Relaxed structures from a DFT study of Rh(C2H4)2(acac) adsorbed on Rh(211) precovered with 7.9 NH per nm²

They can include metastable forms and reference structures, such as a clean host or a free molecule. Learned potentials proposed many of the starting structures, and made any amorphous part.

A slab (C9H29N14O2Rh121), relaxed in rev-vdW-DF2 with the first 60 atoms held:
175
Lattice="13.4753 0 0 -2.6951 13.2031 0 0 0 27.5" pbc="T T F"
Rh 6.738 0 6
Rh -0.27 1.32 6
Rh 6.199 2.641 6
Rh -0.808 3.961 6
Rh 5.66 5.281 6
Rh -1.347 6.601 6
Rh 5.121 7.922 6
Rh -1.887 9.242 6
Rh 4.582 10.562 6
Rh -2.426 11.883 6
Rh 2.156 0.44 6.778
Rh 8.624 1.76 6.778
Rh 1.617 3.081 6.778
Rh 8.085 4.401 6.778
Rh 1.078 5.721 6.778
Rh 7.546 7.042 6.778
Rh 0.539 8.362 6.778
Rh 7.007 9.682 6.778
Rh 0 11.002 6.778
Rh 6.468 12.323 6.778
Rh 11.05 0.88 7.556
Rh 4.043 2.2 7.556
Rh 10.511 3.521 7.556
Rh 3.504 4.841 7.556
Rh 9.972 6.161 7.556
Rh 2.965 7.482 7.556
Rh 9.433 8.802 7.556
Rh 2.426 10.122 7.556
Rh 8.894 11.443 7.556
Rh 1.887 12.763 7.556
Rh 0 0 8.334
Rh 6.468 1.32 8.334
Rh -0.539 2.641 8.334
Rh 5.929 3.961 8.334
Rh -1.078 5.281 8.334
Rh 5.39 6.601 8.334
Rh -1.617 7.922 8.334
Rh 4.851 9.242 8.334
Rh -2.156 10.562 8.334
Rh 4.312 11.883 8.334
Rh 8.894 0.44 9.112
Rh 1.887 1.76 9.112
Rh 8.355 3.081 9.112
Rh 1.347 4.401 9.112
Rh 7.816 5.721 9.112
Rh 0.808 7.042 9.112
Rh 7.277 8.362 9.112
Rh 0.27 9.682 9.112
Rh 6.738 11.002 9.112
Rh -0.269 12.323 9.112
Rh 4.312 0.88 9.89
Rh 10.78 2.2 9.89
Rh 3.773 3.521 9.89
Rh 10.241 4.841 9.89
Rh 3.234 6.161 9.89
Rh 9.702 7.482 9.89
Rh 2.695 8.802 9.89
Rh 9.163 10.122 9.89
Rh 2.156 11.443 9.89
Rh 8.624 12.763 9.89
Rh 6.737 0.002 10.629
Rh 12.652 3.957 10.644
Rh 5.645 5.277 10.634
Rh 11.588 9.237 10.624
Rh 13.189 1.323 10.679
Rh 6.186 2.644 10.669
Rh 12.111 6.598 10.672
Rh 5.101 7.917 10.676
Rh 4.572 10.565 10.671
Rh 11.042 11.884 10.664
Rh 2.157 0.445 11.389
Rh 8.603 1.766 11.426
Rh 8.066 4.404 11.433
Rh 1.051 5.719 11.428
Rh 7.519 7.037 11.414
Rh 0.524 8.359 11.429
Rh 7.002 9.682 11.391
Rh -0.022 11.003 11.407
Rh 1.591 3.056 11.457
Rh 6.452 12.303 11.454
Rh 3.481 4.831 12.149
Rh 9.986 6.159 12.149
Rh 11.058 0.877 12.18
Rh 4.043 2.205 12.172
Rh 10.478 3.521 12.163
Rh 2.962 7.485 12.187
Rh 9.404 8.8 12.176
Rh 2.442 10.119 12.162
Rh 8.895 11.447 12.176
Rh 1.86 12.766 12.179
Rh 6.492 1.331 13.031
Rh 5.373 6.559 13.047
Rh -1.601 7.92 13.034
Rh -2.137 10.52 13
Rh 4.3 11.917 13.021
Rh 12.881 2.668 13.082
Rh 5.913 3.954 13.075
Rh 12.377 5.293 13.095
Rh 4.778 9.219 13.075
Rh 10.719 13.187 13.063
Rh 8.919 0.457 13.72
Rh 1.349 4.393 13.744
Rh 7.87 5.768 13.719
Rh 0.295 9.738 13.73
Rh 8.277 3.089 13.795
Rh 0.774 7.036 13.758
Rh 7.267 8.352 13.753
Rh -0.281 12.32 13.75
Rh 1.844 1.747 13.884
Rh 6.676 10.971 13.919
Rh 4.39 0.883 14.546
Rh 9.237 10.116 14.53
Rh 2.191 11.491 14.546
N 12.154 3.891 14.587
N 5.187 5.183 14.569
Rh 9.746 7.533 14.55
Rh 2.641 8.832 14.618
N 11.019 9.123 14.598
Rh 8.618 12.762 14.588
N 3.466 13.076 14.604
N 1.016 0.123 14.685
Rh 10.763 2.26 14.701
Rh 3.829 3.552 14.708
Rh 10.24 4.862 14.721
Rh 3.264 6.165 14.671
N 5.858 9.338 14.694
N 9.926 0.655 15.431
H -0.745 3.999 15.434
H 5.787 5.325 15.39
N 8.834 6.068 15.432
N 1.82 7.246 15.413
H -1.846 9.258 15.413
N 1.276 10.032 15.444
H 4.08 13.196 15.418
N 3.059 1.927 15.472
N 9.254 3.31 15.487
N 2.313 4.607 15.456
N 7.923 11.156 15.497
H 0.672 0.011 15.647
H 5.505 9.221 15.653
H 9.521 0.572 16.372
H 2.647 1.855 16.412
H 8.856 3.227 16.432
H 1.882 4.6 16.392
H 8.437 6.015 16.378
H -1.152 6.229 16.446
H 1.425 7.059 16.355
H 0.871 10.002 16.387
H 7.561 11.037 16.451
H 12.61 1.736 16.626
H -0.665 7.869 17.121
C -0.922 6.827 17.335
C 12.926 1.718 17.688
O -0.197 4.043 17.776
H -0.066 0.756 17.908
C 0.34 2.89 17.985
H 4.589 3.356 18.007
H 1.199 8.495 18.126
H 12.002 1.802 18.28
H 2.713 7.469 18.347
C 1.655 2.665 18.425
Rh 0.615 5.816 18.421
H 1.967 1.624 18.523
C 12.071 6.46 18.597
C 1.675 7.654 18.637
C 2.619 3.643 18.741
H 11.468 5.554 18.706
O 2.406 4.904 18.826
C 4.046 3.219 18.96
H 4.127 2.162 19.245
H 11.939 7.206 19.384
H 4.52 3.857 19.717
C 1.192 7.226 19.883
H 0.337 7.721 20.347
H 1.851 6.694 20.574

A slab (C9H29N14O2Rh121), relaxed in rev-vdW-DF2 with the first 60 atoms held:
175
Lattice="13.4753 0 0 -2.6951 13.2031 0 0 0 27.5" pbc="T T F"
Rh 6.738 0 6
Rh -0.27 1.32 6
Rh 6.199 2.641 6
Rh -0.808 3.961 6
Rh 5.66 5.281 6
Rh -1.347 6.601 6
Rh 5.121 7.922 6
Rh -1.887 9.242 6
Rh 4.582 10.562 6
Rh -2.426 11.883 6
Rh 2.156 0.44 6.778
Rh 8.624 1.76 6.778
Rh 1.617 3.081 6.778
Rh 8.085 4.401 6.778
Rh 1.078 5.721 6.778
Rh 7.546 7.042 6.778
Rh 0.539 8.362 6.778
Rh 7.007 9.682 6.778
Rh 0 11.002 6.778
Rh 6.468 12.323 6.778
Rh 11.05 0.88 7.556
Rh 4.043 2.2 7.556
Rh 10.511 3.521 7.556
Rh 3.504 4.841 7.556
Rh 9.972 6.161 7.556
Rh 2.965 7.482 7.556
Rh 9.433 8.802 7.556
Rh 2.426 10.122 7.556
Rh 8.894 11.443 7.556
Rh 1.887 12.763 7.556
Rh 0 0 8.334
Rh 6.468 1.32 8.334
Rh -0.539 2.641 8.334
Rh 5.929 3.961 8.334
Rh -1.078 5.281 8.334
Rh 5.39 6.601 8.334
Rh -1.617 7.922 8.334
Rh 4.851 9.242 8.334
Rh -2.156 10.562 8.334
Rh 4.312 11.883 8.334
Rh 8.894 0.44 9.112
Rh 1.887 1.76 9.112
Rh 8.355 3.081 9.112
Rh 1.347 4.401 9.112
Rh 7.816 5.721 9.112
Rh 0.808 7.042 9.112
Rh 7.277 8.362 9.112
Rh 0.27 9.682 9.112
Rh 6.738 11.002 9.112
Rh -0.269 12.323 9.112
Rh 4.312 0.88 9.89
Rh 10.78 2.2 9.89
Rh 3.773 3.521 9.89
Rh 10.241 4.841 9.89
Rh 3.234 6.161 9.89
Rh 9.702 7.482 9.89
Rh 2.695 8.802 9.89
Rh 9.163 10.122 9.89
Rh 2.156 11.443 9.89
Rh 8.624 12.763 9.89
Rh 6.738 0.002 10.626
Rh 5.659 5.279 10.618
Rh 5.124 7.923 10.645
Rh 11.585 9.234 10.644
Rh 13.198 1.318 10.673
Rh 6.182 2.64 10.666
Rh 12.651 3.953 10.674
Rh 12.112 6.601 10.657
Rh 4.57 10.565 10.668
Rh 11.039 11.877 10.661
Rh 2.15 0.448 11.405
Rh 8.601 1.762 11.431
Rh 1.609 3.072 11.398
Rh 8.063 4.398 11.433
Rh 1.064 5.717 11.413
Rh 7.521 7.042 11.404
Rh 0.513 8.351 11.438
Rh 7 9.688 11.389
Rh -0.024 11 11.413
Rh 6.45 12.301 11.452
Rh 11.058 0.879 12.189
Rh 4.033 2.198 12.173
Rh 10.508 3.532 12.186
Rh 3.472 4.831 12.176
Rh 9.945 6.152 12.156
Rh 2.965 7.49 12.173
Rh 9.397 8.802 12.178
Rh 2.439 10.113 12.167
Rh 8.883 11.451 12.171
Rh 1.849 12.762 12.176
Rh 6.48 1.326 13.042
Rh 5.928 3.959 13.038
Rh 5.393 6.556 12.982
Rh -2.13 10.51 13.01
Rh 4.292 11.918 13.012
Rh 12.849 2.646 13.09
Rh 12.34 5.266 13.085
Rh 4.775 9.224 13.059
Rh 10.715 13.158 13.077
Rh 11.837 7.926 13.153
Rh 8.889 0.435 13.737
Rh 1.361 4.365 13.73
Rh 7.81 5.773 13.73
Rh 7.229 8.358 13.731
Rh 0.322 9.749 13.741
Rh -0.283 12.312 13.746
Rh 8.286 3.086 13.774
Rh 0.885 7.01 13.853
Rh 6.652 10.972 13.952
Rh 1.763 1.725 14.126
Rh 3.309 6.138 14.529
N -0.918 6.633 14.479
Rh 9.2 10.153 14.511
Rh 4.36 0.896 14.555
Rh 10.724 2.224 14.597
Rh 3.812 3.536 14.566
Rh 10.159 4.883 14.598
N 5.081 5.143 14.598
Rh 9.632 7.564 14.584
Rh 2.66 8.806 14.623
Rh 2.194 11.499 14.553
Rh 8.591 12.764 14.597
N 3.447 13.108 14.595
N 0.372 3.021 14.738
N 10.937 9.154 14.652
N 5.827 9.328 14.697
N -1.713 13.19 14.739
H 6.724 0.071 15.429
N 9.351 3.331 15.445
H 5.713 5.295 15.394
H -1.263 6.571 15.447
N 9.905 0.662 15.45
N 8.78 6.057 15.458
N 1.988 7.165 15.526
H 11.552 9.291 15.464
N 1.311 10.011 15.455
N 7.901 11.165 15.528
N 3.136 2.008 15.572
H 5.463 9.18 15.648
H -0.055 3.069 15.673
H -2.127 13.001 15.663
H 6.815 2.938 16.239
H 9.487 0.584 16.387
H 8.97 3.272 16.398
H 8.359 5.959 16.39
H 0.896 9.957 16.393
H 1.596 7.05 16.469
H 7.555 11.044 16.487
H 5.039 11.501 16.494
H 2.926 1.902 16.572
C 6.589 3.363 17.225
H 6.132 4.358 17.194
H -0.59 11.93 17.252
C 4.656 11.37 17.523
O 6.573 0.387 17.639
H 4.324 10.331 17.643
H 4.117 4.389 17.845
C 3.544 12.354 17.779
H 2.146 10.797 18.122
C 2.267 11.879 18.107
Rh 5.367 1.967 18.21
H 5.486 11.576 18.219
H 2.924 3.063 18.288
C -0.229 11.957 18.298
C 1.109 12.648 18.301
O 3.755 0.723 18.428
H 7.992 2.152 18.37
C 7.24 2.945 18.4
C 3.912 3.503 18.45
H -0.162 10.922 18.661
H -0.957 12.518 18.898
H 7.305 3.609 19.266
C 4.575 3.266 19.666
H 5.32 3.973 20.039
H 4.107 2.646 20.436

A slab (C9H29N14O2Rh121), relaxed in rev-vdW-DF2 with the first 60 atoms held:
175
Lattice="13.4753 0 0 -2.6951 13.2031 0 0 0 27.5" pbc="T T F"
Rh 6.738 0 6
Rh -0.27 1.32 6
Rh 6.199 2.641 6
Rh -0.808 3.961 6
Rh 5.66 5.281 6
Rh -1.347 6.601 6
Rh 5.121 7.922 6
Rh -1.887 9.242 6
Rh 4.582 10.562 6
Rh -2.426 11.883 6
Rh 2.156 0.44 6.778
Rh 8.624 1.76 6.778
Rh 1.617 3.081 6.778
Rh 8.085 4.401 6.778
Rh 1.078 5.721 6.778
Rh 7.546 7.042 6.778
Rh 0.539 8.362 6.778
Rh 7.007 9.682 6.778
Rh 0 11.002 6.778
Rh 6.468 12.323 6.778
Rh 11.05 0.88 7.556
Rh 4.043 2.2 7.556
Rh 10.511 3.521 7.556
Rh 3.504 4.841 7.556
Rh 9.972 6.161 7.556
Rh 2.965 7.482 7.556
Rh 9.433 8.802 7.556
Rh 2.426 10.122 7.556
Rh 8.894 11.443 7.556
Rh 1.887 12.763 7.556
Rh 0 0 8.334
Rh 6.468 1.32 8.334
Rh -0.539 2.641 8.334
Rh 5.929 3.961 8.334
Rh -1.078 5.281 8.334
Rh 5.39 6.601 8.334
Rh -1.617 7.922 8.334
Rh 4.851 9.242 8.334
Rh -2.156 10.562 8.334
Rh 4.312 11.883 8.334
Rh 8.894 0.44 9.112
Rh 1.887 1.76 9.112
Rh 8.355 3.081 9.112
Rh 1.347 4.401 9.112
Rh 7.816 5.721 9.112
Rh 0.808 7.042 9.112
Rh 7.277 8.362 9.112
Rh 0.27 9.682 9.112
Rh 6.738 11.002 9.112
Rh -0.269 12.323 9.112
Rh 4.312 0.88 9.89
Rh 10.78 2.2 9.89
Rh 3.773 3.521 9.89
Rh 10.241 4.841 9.89
Rh 3.234 6.161 9.89
Rh 9.702 7.482 9.89
Rh 2.695 8.802 9.89
Rh 9.163 10.122 9.89
Rh 2.156 11.443 9.89
Rh 8.624 12.763 9.89
Rh 6.194 2.636 10.621
Rh 11.58 9.26 10.645
Rh 4.574 10.557 10.635
Rh 13.18 1.316 10.662
Rh 12.64 3.979 10.672
Rh 5.651 5.275 10.67
Rh 12.119 6.617 10.662
Rh 5.108 7.92 10.67
Rh 11.037 11.88 10.651
Rh 4.026 13.192 10.671
Rh 2.134 0.45 11.439
Rh 8.602 1.743 11.398
Rh 1.602 3.082 11.402
Rh 8.062 4.391 11.407
Rh 7.549 7.039 11.393
Rh 0.531 8.368 11.414
Rh 6.995 9.652 11.45
Rh -0.02 11.008 11.434
Rh 6.442 12.312 11.426
Rh 1.043 5.704 11.464
Rh 2.418 10.118 12.144
Rh 8.884 11.445 12.135
Rh 11.025 0.892 12.209
Rh 4.016 2.2 12.164
Rh 10.492 3.53 12.205
Rh 3.5 4.83 12.191
Rh 9.939 6.144 12.193
Rh 2.981 7.474 12.173
Rh 9.422 8.801 12.16
Rh 1.91 12.765 12.158
Rh 6.455 1.292 13.044
Rh 12.865 2.649 12.992
Rh 5.93 3.902 13.035
Rh 5.343 6.58 13.037
Rh -1.577 8.008 13
Rh -2.681 13.2 13.038
Rh 12.331 5.366 13.11
Rh 4.831 9.257 13.053
Rh -2.156 10.605 13.142
Rh 4.326 11.895 13.076
Rh 8.9 0.452 13.733
Rh 8.387 3.074 13.681
Rh 7.82 5.675 13.734
Rh 0.832 7.06 13.734
Rh 6.761 10.982 13.723
Rh -0.179 12.37 13.722
Rh 0.33 9.709 13.76
Rh 1.846 1.736 13.899
Rh 1.275 4.401 13.888
Rh 7.29 8.344 13.881
Rh 10.725 2.134 14.479
Rh 8.591 12.764 14.519
N 5.813 2.529 14.566
Rh 3.275 6.182 14.577
N 6.434 6.732 14.646
Rh 9.866 7.403 14.56
N 11.137 9.12 14.609
N 4.141 10.473 14.563
N 10.53 11.943 14.61
Rh 4.443 0.899 14.702
N 0.38 2.808 14.655
Rh 3.91 3.524 14.701
N 11.48 6.199 14.74
Rh 2.761 8.838 14.708
Rh 2.242 11.433 14.721
Rh 10.192 4.69 14.756
Rh 9.272 10.17 14.849
H 6.422 2.627 15.396
N 1.872 7.258 15.418
H -1.718 9.203 15.426
H 4.741 10.567 15.39
N 7.705 11.25 15.434
H -2.345 12.083 15.434
N 0.818 12.552 15.419
N 2.999 1.966 15.528
N 2.507 4.636 15.462
H 12.147 6.446 15.486
N 8.45 8.48 15.499
N 1.269 9.885 15.506
H -0.008 2.673 15.599
H 6.048 6.667 15.596
H 7.185 0.183 16.075
H 2.167 4.552 16.428
H 1.511 7.179 16.377
H 8.014 8.317 16.414
H 7.313 11.243 16.382
H 0.442 12.494 16.374
H 2.642 1.913 16.492
O 11.013 2.547 16.537
H 0.904 9.805 16.465
O 8.004 2.768 16.628
C 10.864 3.907 16.641
H -0.51 4.459 16.562
H 6.244 4.665 16.592
H 5.543 12.002 16.675
C 8.279 3.993 16.843
C 5.194 13.026 16.833
C 9.592 4.561 16.856
Rh 9.48 1.238 17.016
C 12.1 4.55 17.237
C 7.118 4.872 17.23
H 7.376 5.938 17.185
H 9.646 5.574 17.265
H 11.933 5.617 17.446
H 9.133 13.153 17.379
C 8.181 13.155 17.92
C 7.91 0.372 18.127
H 7.795 12.154 18.145
H 12.344 4.051 18.19
H 6.835 4.619 18.267
H 7.217 1.174 18.397
C 10.565 1.021 18.806
H 11.254 1.866 18.886
H 5.569 12.968 18.963
H 9.946 0.86 19.691

A slab (C9H29N14O2Rh121), relaxed in rev-vdW-DF2 with the first 60 atoms held:
175
Lattice="13.4753 0 0 -2.6951 13.2031 0 0 0 27.5" pbc="T T F"
Rh 6.738 0 6
Rh -0.27 1.32 6
Rh 6.199 2.641 6
Rh -0.808 3.961 6
Rh 5.66 5.281 6
Rh -1.347 6.601 6
Rh 5.121 7.922 6
Rh -1.887 9.242 6
Rh 4.582 10.562 6
Rh -2.426 11.883 6
Rh 2.156 0.44 6.778
Rh 8.624 1.76 6.778
Rh 1.617 3.081 6.778
Rh 8.085 4.401 6.778
Rh 1.078 5.721 6.778
Rh 7.546 7.042 6.778
Rh 0.539 8.362 6.778
Rh 7.007 9.682 6.778
Rh 0 11.002 6.778
Rh 6.468 12.323 6.778
Rh 11.05 0.88 7.556
Rh 4.043 2.2 7.556
Rh 10.511 3.521 7.556
Rh 3.504 4.841 7.556
Rh 9.972 6.161 7.556
Rh 2.965 7.482 7.556
Rh 9.433 8.802 7.556
Rh 2.426 10.122 7.556
Rh 8.894 11.443 7.556
Rh 1.887 12.763 7.556
Rh 0 0 8.334
Rh 6.468 1.32 8.334
Rh -0.539 2.641 8.334
Rh 5.929 3.961 8.334
Rh -1.078 5.281 8.334
Rh 5.39 6.601 8.334
Rh -1.617 7.922 8.334
Rh 4.851 9.242 8.334
Rh -2.156 10.562 8.334
Rh 4.312 11.883 8.334
Rh 8.894 0.44 9.112
Rh 1.887 1.76 9.112
Rh 8.355 3.081 9.112
Rh 1.347 4.401 9.112
Rh 7.816 5.721 9.112
Rh 0.808 7.042 9.112
Rh 7.277 8.362 9.112
Rh 0.27 9.682 9.112
Rh 6.738 11.002 9.112
Rh -0.269 12.323 9.112
Rh 4.312 0.88 9.89
Rh 10.78 2.2 9.89
Rh 3.773 3.521 9.89
Rh 10.241 4.841 9.89
Rh 3.234 6.161 9.89
Rh 9.702 7.482 9.89
Rh 2.695 8.802 9.89
Rh 9.163 10.122 9.89
Rh 2.156 11.443 9.89
Rh 8.624 12.763 9.89
Rh 6.738 0.002 10.627
Rh 12.652 3.958 10.644
Rh 5.644 5.277 10.636
Rh 11.588 9.237 10.626
Rh 13.191 1.323 10.676
Rh 6.186 2.646 10.667
Rh 12.111 6.598 10.673
Rh 5.101 7.915 10.678
Rh 4.572 10.563 10.669
Rh 11.043 11.884 10.664
Rh 2.157 0.446 11.389
Rh 8.604 1.771 11.419
Rh 8.066 4.405 11.434
Rh 1.051 5.719 11.434
Rh 7.516 7.037 11.416
Rh 0.523 8.358 11.432
Rh 7.004 9.681 11.391
Rh -0.022 11.003 11.408
Rh 6.455 12.299 11.447
Rh 1.592 3.058 11.46
Rh 11.059 0.877 12.174
Rh 4.043 2.206 12.171
Rh 10.479 3.523 12.163
Rh 3.481 4.832 12.152
Rh 9.986 6.16 12.151
Rh 2.96 7.483 12.191
Rh 9.405 8.799 12.178
Rh 2.442 10.119 12.16
Rh 8.897 11.446 12.176
Rh 1.859 12.765 12.176
Rh 6.491 1.332 13.024
Rh -1.601 7.92 13.036
Rh -2.137 10.52 13.005
Rh 4.301 11.914 13.017
Rh 12.884 2.668 13.072
Rh 5.911 3.953 13.078
Rh 12.379 5.294 13.095
Rh 5.366 6.557 13.058
Rh 4.783 9.22 13.071
Rh 10.722 13.189 13.06
Rh 8.912 0.455 13.699
Rh 7.87 5.766 13.721
Rh 0.3 9.741 13.732
Rh 8.275 3.089 13.796
Rh 1.355 4.394 13.75
Rh 0.776 7.039 13.768
Rh 7.269 8.35 13.754
Rh -0.283 12.322 13.753
Rh 1.847 1.748 13.891
Rh 6.675 10.968 13.925
Rh 4.394 0.884 14.536
Rh 9.235 10.117 14.539
Rh 2.196 11.5 14.547
N 12.154 3.884 14.58
N 5.179 5.178 14.575
Rh 9.747 7.53 14.556
Rh 2.653 8.84 14.608
N 11.017 9.122 14.601
Rh 8.616 12.76 14.575
N 3.479 13.085 14.594
N 1.012 0.128 14.687
Rh 10.764 2.256 14.693
Rh 3.824 3.55 14.715
Rh 10.239 4.858 14.734
Rh 3.255 6.161 14.705
N 5.858 9.332 14.695
H 6.805 0.013 15.397
N 9.915 0.653 15.39
H -0.711 3.984 15.401
H 5.781 5.312 15.397
N 8.831 6.064 15.435
N 1.822 7.275 15.43
H -1.843 9.253 15.413
N 1.288 10.035 15.444
N 3.065 1.915 15.484
N 9.252 3.297 15.483
N 2.309 4.59 15.486
N 7.919 11.164 15.498
H 0.656 0.035 15.648
H 5.508 9.205 15.654
H 9.421 0.548 16.302
H 2.683 1.796 16.43
H 8.893 3.169 16.44
H 1.92 4.514 16.436
H 8.419 6.007 16.374
H 1.427 7.185 16.374
H 0.889 9.981 16.388
H 7.579 11.102 16.468
H 5.452 11.233 17.041
H 6.981 2.303 17.127
H 3.759 11.938 17.135
H 5.887 0.832 17.192
H 9.809 11.637 17.341
H 10.914 4.148 17.511
C 4.711 11.764 17.647
C 6.63 1.446 17.71
Rh 8.343 0.342 18.365
O 9.342 2.131 18.395
C 9.717 12.038 18.367
O 7.403 12.483 18.351
C 8.575 13.017 18.404
C 11.547 1.188 18.471
H 12.6 1.467 18.515
C 10.625 2.246 18.45
C 11.126 3.664 18.483
H 12.204 3.719 18.676
H 10.67 12.501 18.651
H 9.503 11.188 19.031
C 4.772 11.738 19.047
C 6.696 1.449 19.109
H 10.584 4.231 19.254
H 7.119 2.305 19.642
H 5.568 11.188 19.557
H 3.873 11.913 19.641
H 6.017 0.826 19.696
